Computed values

SevenNet-l3i5 (machine-learned potential) run on Nb6C2ON3 in Cm, +1.2% biaxial strain in the (001) plane finished: wavenumber of the lowest-lying optical phonon at the Brillouin zone centre (negative if imaginary) = 125.3 cm⁻¹